DFT results

We ran PBE+D3(BJ) on the point defect V_Ti^{0} in ZrTiS4 (space group P-3m1) (vs. pure elements, 24 atoms/cell) and found that its formation energy is 7.57 eV.